Computed values

We ran RPA@r2SCAN on HfZrCo2Ni2Zn2 (P-4m2) and found that its energy of mixing from ZrCoNiZn and HfCoNiZn in the F-43m structure is -13.21 meV/atom.